Simulation summary

When Mg5TeSe4 [Immm, #71] (+2% biaxial strain in (100), no Poisson relaxation) is calculated with B3PW91, the computed band-gap energy is 1.92 eV.